At the DFT (r2SCAN) level, diffusion of Zn in bulk bcc Mo (remark: this method missed its lab check) shows an Em of the substitutional Zn–Mo vacancy pair of 1.48 eV.